aqueous species Sc(C4H4O6)(H2O)4⁺, pentagonal bipyramidal, singlet, ligand bound by 1 alcohol OH and 2 carboxyl O, protonated at alcohol O and coordinated alcohol O; ligand, in any protonation state: L-tartrate
functional: ωB97M-V/SMD//B3LYP-D4 with no outer waters
Sc partial atomic charge (IAO): 1.43 e
intrinsic atomic orbital charge on the L-tartrate ligand: -1.20 e
average net charge per water ligand from IAO population analysis: 0.19 e
maximum hydrogen IAO charge: 0.445 e

[Sc(NH3)(OH)(H2O)4]²⁺(aq), octahedral, singlet
functional: ωB97M-V/SMD//B3LYP-D4 with no outer waters
Sc partial atomic charge (IAO): 1.42 e
intrinsic atomic orbital charge on the ammonia ligand: 0.21 e
average net charge per water ligand from IAO population analysis: 0.19 e
partial charge on the hydroxide ligand from intrinsic atomic orbital analysis: -0.41 e
maximum hydrogen IAO charge: 0.447 e